Simulation summary

Q: What does r2SCAN meta-GGA give for Al at the bcc Mo Σ17 (530)[001] symmetric tilt grain boundary (substituting for Mo 0.5 Å from the boundary plane, one solute atom per 0.87 nm²) (remark: this method missed its lab check)?
A: The segregation energy from a substitutional site in bulk Mo (negative if bound) is -0.16 eV.